DFT-HSE06 run on Mn-Pb compound MnPb4 (Im-3m) finished: density of states within about 0.2 eV of the Fermi energy = 0.374 states/eV per atom, spin polarization P close to the Fermi level = 19.66 %, G_VRH = 17.92 GPa, isotropic Young's modulus in the Voigt–Reuss–Hill (VRH) scheme = 46.80 GPa, elastic modulus C11 = 74.35 GPa, elastic modulus C12 = 23.04 GPa
DFT-r2SCAN run on Ru-In compound RuIn2 (P4/mmm) finished: density of states within about 0.2 eV of the Fermi energy = 0.423 states/eV per atom, ⟨v_F⟩ = 7.790 10⁵ m/s, free-carrier plasma energy averaged over all directions = 5.809 eV, unscreened plasma energy in the basal plane = 6.160 eV, ħω_p,c = 5.033 eV, direction-averaged resistivity scaling figure of merit (ρ_0λ) = 12.00 10⁻¹⁶ Ω m²